GaAl2PAs2 [Immm] by PET-OMat-S (machine-learned potential) (remark: without LO-TO splitting) → highest phonon wavenumber at q = 0 (without LO–TO splitting) 263 cm-1
La4CS2 [Cmmm] by PBEsol → K0 64 GPa
TiIr [Cmcm] by PBEsol → Debye temperature ΘD from the average sound velocity 345.6 K
ordered LuTe0.5S0.5 [R3m] by HISS (remark: doubtful: the average over energy may be far from the value at the Fermi level itself, and can even change the other way) → DOS within ~0.2 eV of EF 0.135 states/eV per atom